formula	symmetry	system	theory	result
AlInNSb	R3m	(112̄0) slab, 5.8 Å thick film	DFT (LDA)	mean NN distance 2.086 Å; film thickness measured between the outermost atomic centers 4.882 Å; shortest nearest-neighbor distance 1.784 Å
MnP-type VAs	Pnma	(001) surface, 6.3 Å film	DFT-PBE	mean NN distance 2.456 Å; film thickness measured between the outermost atomic centers 5.765 Å; shortest nearest-neighbor distance 2.432 Å
GeTe3S	Cm	sheet, 2 layers	rev-vdW-DF2	mean NN distance 2.720 Å; thickness t measured between outermost atomic centres 20.46 Å; mean spacing of neighbouring layers 11.38 Å
Ge₄S₂SeTe	Pm	freestanding sheet, 2L	rev-vdW-DF2	mean NN distance 2.522 Å; thickness t measured between outermost atomic centres 19.82 Å; mean spacing of neighbouring layers 11.28 Å
AlO₃Y	R3̄c	(112̄0) slab, 10.6 Å thick film	DFT-PBE	mean NN distance 1.952 Å; film thickness measured between the outermost atomic centers 9.873 Å; shortest nearest-neighbor distance 1.833 Å
BP	-	(110)-oriented film, approx. thickness 10 Å, Sb instead of the outermost P	DFT-PBEsol	mean NN distance 1.955 Å; thickness t measured between outermost atomic centres 9.150 Å; minimum distance d_min from a substitution site to any atom in the rest of the slab 2.164 Å
VWSi4	C2/m	(100) surface, 3.9 Å film	DFT-PBE	mean NN distance 2.490 Å; film thickness measured between the outermost atomic centers 2.452 Å; shortest nearest-neighbor distance 2.451 Å
TaSiAs	P4/nmm	(100) surface, 7.0 Å film	DFT-PBE	mean NN distance 2.583 Å; film thickness measured between the outermost atomic centers 5.278 Å; shortest nearest-neighbor distance 2.474 Å